Calculated properties

r²SCAN shifted to the HSE06 gap gives Ca₃UN₄ (P2/c) a photon energy hν at the 1 per micron onset of direct absorption of 3.12 eV, a calculated absorption onset relative to the band gap of 0.24 eV, a photon energy hν at the 10 per micron onset of direct absorption of 3.50 eV, an α at 589 nm (direct transitions only) of 0.00 per μm and an ideal solar cell efficiency for a 0.5 μm thick absorber with direct absorption only of 3.7 %.
r²SCAN shifted to the HSE06 gap gives Na₂PtH₄ (I4/mmm) a photon energy hν at the 1 per micron onset of direct absorption of 3.25 eV, a calculated absorption onset relative to the band gap of 0.03 eV, a photon energy hν at the 10 per micron onset of direct absorption of 3.97 eV, an α at 589 nm (direct transitions only) of 0.00 per μm and an ideal solar cell efficiency for a 0.5 μm thick absorber with direct absorption only of 2.5 %.
r²SCAN+rVV10 shifted to the HSE06 gap predicts that AlBr3·6H2O (R-3c) has a photon energy hν at the 1 per micron onset of direct absorption of 5.78 eV, a calculated absorption onset relative to the band gap of 0.22 eV, a photon energy hν at the 10 per micron onset of direct absorption of 6.85 eV, an α at 589 nm (direct transitions only) of 0.00 per μm and an ideal solar cell efficiency for a 0.5 μm thick absorber with direct absorption only of 0.0 %.
r²SCAN shifted to the HSE06 gap gives Ag₂HgCdF₈ (F222) a photon energy hν at the 1 per micron onset of direct absorption of 3.23 eV, a calculated absorption onset relative to the band gap of 0.44 eV, a photon energy hν at the 10 per micron onset of direct absorption of 3.41 eV, an α at 589 nm (direct transitions only) of 0.00 per μm and an ideal solar cell efficiency for a 0.5 μm thick absorber with direct absorption only of 2.4 %.
r²SCAN+rVV10 shifted to the HSE06 gap gives RbCaPuBr₆ (P3̄1c) a photon energy hν at the 1 per micron onset of direct absorption of 5.45 eV, a calculated absorption onset relative to the band gap of 1.96 eV, a photon energy hν at the 10 per micron onset of direct absorption of 6.10 eV, an α at 589 nm (direct transitions only) of 0.00 per μm and an ideal solar cell efficiency for a 0.5 μm thick absorber with direct absorption only of 0.1 %.
r²SCAN+rVV10 shifted to the HSE06 gap predicts that Na₂YGaCl₆ (R3) has a photon energy hν at the 1 per micron onset of direct absorption of 4.97 eV, a calculated absorption onset relative to the band gap of 0.11 eV, a photon energy hν at the 10 per micron onset of direct absorption of 4.98 eV, an α at 589 nm (direct transitions only) of 0.00 per μm and an ideal solar cell efficiency for a 0.5 μm thick absorber with direct absorption only of 0.0 %.
r²SCAN+rVV10 shifted to the HSE06 gap predicts that C₁₆H₁₂F₄N₂ (P2₁/c) has a photon energy hν at the 1 per micron onset of direct absorption of 4.24 eV, a calculated absorption onset relative to the band gap of 0.01 eV, a photon energy hν at the 10 per micron onset of direct absorption of 4.24 eV, an α at 589 nm (direct transitions only) of 0.00 per μm and an ideal solar cell efficiency for a 0.5 μm thick absorber with direct absorption only of 0.0 %.
r²SCAN shifted to the HSE06 gap gives KSm(SO₄)₂·H₂O (P2₁/c) (remark: 4f levels left out) a photon energy hν at the 1 per micron onset of direct absorption of 7.97 eV, a calculated absorption onset relative to the band gap of 0.43 eV, a photon energy hν at the 10 per micron onset of direct absorption of 8.11 eV, an α at 589 nm (direct transitions only) of 0.00 per μm and an ideal solar cell efficiency for a 0.5 μm thick absorber with direct absorption only of 0.0 %.
r²SCAN shifted to the HSE06 gap gives AgCu₄(PO₄)₃ (C2/c) a photon energy hν at the 1 per micron onset of direct absorption of 3.14 eV, a calculated absorption onset relative to the band gap of 0.00 eV, a photon energy hν at the 10 per micron onset of direct absorption of 3.44 eV, an α at 589 nm (direct transitions only) of 0.00 per μm and an ideal solar cell efficiency for a 0.5 μm thick absorber with direct absorption only of 3.1 %.
r²SCAN shifted to the HSE06 gap gives lanthanum orthoantimonate (C2/c) a photon energy hν at the 1 per micron onset of direct absorption of 4.53 eV, a calculated absorption onset relative to the band gap of 0.37 eV, a photon energy hν at the 10 per micron onset of direct absorption of 5.34 eV, an α at 589 nm (direct transitions only) of 0.00 per μm and an ideal solar cell efficiency for a 0.5 μm thick absorber with direct absorption only of 0.0 %.
r²SCAN shifted to the HSE06 gap gives calcium selenate (P6₄22) a photon energy hν at the 1 per micron onset of direct absorption of 6.69 eV, a calculated absorption onset relative to the band gap of 0.70 eV, a photon energy hν at the 10 per micron onset of direct absorption of 7.07 eV, an α at 589 nm (direct transitions only) of 0.00 per μm and an ideal solar cell efficiency for a 0.5 μm thick absorber with direct absorption only of 0.0 %.
r²SCAN+U shifted to the HSE06 gap predicts that Sr2Fe3Sb(PO4)6 (R3) has a photon energy hν at the 1 per micron onset of direct absorption of 4.12 eV, a calculated absorption onset relative to the band gap of 0.12 eV, a photon energy hν at the 10 per micron onset of direct absorption of 4.36 eV, an α at 589 nm (direct transitions only) of 0.00 per μm and an ideal solar cell efficiency for a 0.5 μm thick absorber with direct absorption only of 0.0 %.